Y_In^0 in tetragonal Y4In2O (I4/mmm) (35-atom host supercell) was studied in r²SCAN+D3(BJ), where its electronic density of states near the Fermi level (within about 0.4 eV) equals 0.600 states/eV per atom.

The (100) surface of SrTcO3 (C2/m) (12.2 Å film) was studied in BLYP, where its conduction band minimum below the vacuum level equals 2.76 eV.

Cu4Cd2TiSnSe4Te4 (Amm2) was studied in PET-OMat-S (machine-learned potential), where its bulk modulus B0 equals 50 GPa.

The (010) surface of Hf4CN (Cmmm) (7.5 Å film) was studied in r2SCAN, where its ⟨dNN⟩ equals 2.219 Å, its film thickness (nucleus to nucleus) equals 6.608 Å and its minimum interatomic distance equals 2.180 Å.

The (11-20) facet of rhombohedral Ni3AuSn6 (R-3m) (4.3 Å thick) was studied in r2SCAN (remark: doubtful), where its electronic density of states near the Fermi level (within about 0.2 eV) equals 0.509 states/eV per atom.

Within SevenNet-l3i5+D3(BJ) (machine-learned potential), V_Zn^0 (site 3 of 3) in orthorhombic CdZnSSe (Pmm2) (24-atom supercell, referenced to the pure elements) is found to have an energy of formation of 3.31 eV.

Al7P4As3 (C2) was studied in HSE06, where its calculated widest DOS gap near the Fermi level EF equals 2.171 eV and its calculated E_LUMO − E_HOMO equals 2.171 eV.

Experiment gives CuBiS2 (Pnma) a band gap of 1.65 eV (approximate value). Within HISS, orthorhombic CuBiS2 (Fdd2) is found to have a calculated direct gap Eg,dir of 1.305 eV.

Within rev-vdW-DF2, Zn5HgSe6 (P1) is found to have a ρ of 6.357 g/cm³, a ⟨dNN⟩ of 2.487 Å, a unit-cell parameter a of 4.062 Å, a lattice constant b of 6.958 Å, a c-axis lattice parameter of 10.05 Å and an average distance between Hg and its 2 nearest neighbours of 2.582 Å.

rhombohedral BaSrSbCl (R3m) was studied in HISS (remark: doubtful), where its electron effective mass equals 0.44 m0.

Within HLE16, orthorhombic Cs2Pt2NiSe4 (Fmmm) is found to have a calculated band gap of 1.02 eV.

The (1 1 0) facet of tetragonal CoAgAl (I4mm) (8.2 Å thick) was studied in r2SCAN, where its electronic density of states near the Fermi level (within about 0.2 eV) equals 0.636 states/eV per atom.

The (1 1 0) facet of tetragonal Mg4RhNi (P4/mmm) (11.0 Å thick) was studied in LDA (remark: doubtful: it includes the strain energy of another functional's geometry), where its surface formation energy equals 1.38 J m⁻².

Within optB88-vdW, Ca2IrRh3 (R-3m) is found to have an electronic density of states near the Fermi level (within about 0.4 eV) of 1.052 states/eV per atom.

Within r2SCAN, MgZnGeSiAs4 (I-4) is found to have a bulk modulus B0 of 68 GPa.

Sb_Se (3-fold site) in monoclinic In2ZrSe3 (P21/m) (1 of 12 replaced) was studied in r²SCAN+rVV10+SOC, where its ΔE_sub equals 1.92 eV.